DFT results

strontium orthogermanate (space group Fddd)
functional: AK13
mean electronic relative permittivity: 2.833
long-wavelength refractive index (mean over directions): 1.683

W₂ZrSSe₅ (space group Cm)
functional: r²SCAN+rVV10
density: 7.383 g/cm³
mean distance to the nearest neighbour: 2.531 Å
lattice constant a: 14.25 Å
lattice constant b: 3.425 Å
lattice constant c: 8.731 Å
β of the conventional cell: 110.8 °

ZnY₄Si₃ (space group P4/mmm)
functional: rev-vdW-DF2
density of states within about 0.2 eV of the Fermi level: 0.793 states/eV per atom

ZnMgLi₂Cs₂S₄ (space group C222)
functional: PBE0
computed band gap: 4.77 eV

AlZnCuTi (space group F4̄3m)
functional: AM05
formation energy: -0.21 eV/atom

InCsF₃ (space group Fm3̄m)
functional: AM05
formation energy: -2.58 eV/atom

GaAlIn₂P₃As (space group Cm), (010)-plane biaxial strain: +0.5%
functional: r²SCAN
remark: without LO-TO splitting
highest zone-center phonon: 396 cm-1

Sn₄SSeTe₂ (space group Pm)
functional: r²SCAN+rVV10
formation energy: -0.37 eV/atom